Calculated properties

B on C's site next to interstitial F in 4H-SiC (space group P63mc) (4H polytype, charge +2, Cs symmetry, local vibrational mode: the highest of 2, mainly a stretch of F-B) was studied in RPBE at r2SCAN's lattice, where its harmonic wavenumber equals 1034 cm-1.

Within HSE06 on r2SCAN geometries, an In atom (bonded to 6 O; 3.86 Å from the defect) at interstitial H (charge -1; as a hydroxyl; nearest metals Zn at 2.3 Å, In at 2.4 Å, Zn at 2.5 Å, Zn at 2.6 Å and In at 3.1 Å) in amorphous In-Zn oxide (In:Zn = 1:2) (remark: such values missed their lab check, which had only other elements; a learned potential made the glass; it may ionize in a larger cell; metals trap two of the electrons, and in HSE06 such forms are almost never as stable as charge +1; includes a lasting rearrangement of the glass) is found to have a quadrupole coupling C_Q of ¹¹⁵In of -175 MHz.

Within RPBE, fluorine diffusion along the CSL heterointerface of Rh(111) and Al-terminated α-phase Al<sub>2</sub>O<sub>3</sub>(0001) (periodic interface cell with 3:1 surface cells, 30° between the lattices, Al<sub>2</sub>O<sub>3</sub> strain -2.2% × -2.2%) (remark: the same calculation in r2SCAN missed its lab check; an idealized interface; the cell's two interfaces act on each other across the thin layer) is found to have an energy of the substitutional F above the most stable state of F there of 0.85 eV and an energy of the pair of substitutional F and a vacancy on Rh sites above the most stable state of F there of 0.00 eV.

the reaction Al(CH3CH(CH2)CH3)3I* + ZrI3* → Al(CH3CH(CH2)CH3)2I* + Zr(CH3CH(CH2)CH3)I3* on Al-terminated D023-ZrAl3(110) was studied in rev-vdW-DF2, where its Al-C distance in the transition state (breaking bond) equals 2.90 Å, its C-Zr distance in the transition state (forming bond) equals 2.51 Å, its magnitude of the transition state's imaginary frequency (rigid slab) equals 49 cm-1, its net Bader charge on the adsorbate in the transition state equals -1.17 e and its zero-point correction to the forward barrier equals 0.02 eV.

*MoO<sub>2</sub>Br<sub>2</sub> → *MoOBr<sub>2</sub> + *O on CO*-precovered Mo(110), 10.7 CO* nm⁻² (supercell area of 1.12 nm²) was studied in r2SCAN+rVV10//rev-vdW-DF2 (remark: the same calculation in rev-vdW-DF2 missed its lab check on clean surfaces' barriers; the saddle has no imaginary mode on a rigid slab; further bonds break past the saddle), where its energy of the transition state less that on the clean surface, both relative to the gas equals 4.15 eV.

perovskite CaTiO3 with 1 La for Ca and 1 Li for Ca in 8 formula units (lowest arrangement found, stress-free, space group Pm, pseudocubic axes a ≤ b ≤ c) was studied in PBEsol (remark: not checked against measurements; the perovskite cell's tilts and polarity may come from its cation order; includes local shifts around the defects), where its mean polar displacement of Ti along a equals 0.000 Å, its mean polar displacement of Ti along b equals 0.043 Å and its mean polar displacement of Ti along c equals 0.104 Å.

Within r2SCAN, Co substituting for Ru at the Σ5 (210)[001] symmetric tilt grain boundary in RuAl with the CsCl structure (solute at its minimum-energy site, area per solute 1.19 nm²) is found to have a shortest Co-Al distance from the solute of 2.39 Å, a shortest Co-Ru distance from the solute of 2.50 Å, a Bader charge of the Co solute of 0.00 e, a Hirshfeld magnetic moment of the Co solute of 2.00 μB and a Voronoi volume of the Co solute of 14.6 Å³.

La/Ga co-doped BaTiO<sub>3</sub> perovskite (4 La replacing Ba and 4 Ga replacing Ti per 8 f.u.) (one SQS supercell, zero stress, Cc symmetry, a<sub>pc</sub> ≤ b<sub>pc</sub> ≤ c<sub>pc</sub>) was studied in r2SCAN+rVV10 (remark: this method missed its lab check), where its soft-mode frequency along a equals 81 cm-1, its soft-mode frequency along b equals 81 cm-1, its soft-mode frequency along c equals 93 cm-1, its soft-mode share of the ionic permittivity along a equals 0.13, its soft-mode share of the ionic permittivity along b equals 0.13 and its soft-mode share of the ionic permittivity along c equals 0.20.

Within r2SCAN, H-decorated B_Si near the (001) Si–SiO<sub>2</sub> interface (distance from interface 1 into the Si: 7.8 Å) (remark: one site in one model; shallow levels aren't counted) is found to have a stable charge across the gap of Si of 0.00 e.

Within r2SCAN+rVV10//rev-vdW-DF2, the reaction Al(C2H5)(acac)* → Al(acac)* + C2H5* on Al/Cu-terminated θ-CuAl2(101) (acac: acetylacetonate) (remark: this method puts whole depositions too far uphill) is found to have a reaction energy (each species adsorbed separately) of 0.52 eV.

Within r2SCAN+rVV10//rev-vdW-DF2, AlF_ads + H_ads → Al_ads + HF_ads on aluminum-terminated Ni<sub>2</sub>Al<sub>3</sub>(10-11) (remark: this method puts whole depositions too far uphill) is found to have a reaction energy (each species adsorbed separately) of 1.99 eV.

Within HSE06, a palladium-on-titanium substitution in rutile titanium dioxide (space group P4<sub>2</sub>/mnm) (charge -2, spin 1, about D2h symmetry, nucleus: Ti with 6 O at 1.86 to 2.01 Å, 2.93 Å from the atom with the most spin, mean of 2 alike) (remark: hardly checked against measurements for such a metal; much of the isotropic part may be the PAW potential's error; the orbital term is left out, and may be large) is found to have a principal ⁴⁷Ti hyperfine value (smallest in size) of 0.29 MHz, a principal ⁴⁷Ti hyperfine value (middle in size) of 0.47 MHz, a principal ⁴⁷Ti hyperfine value (largest in size) of 0.76 MHz and a core-polarization part of the isotropic ⁴⁷Ti hyperfine coupling of -0.06 MHz.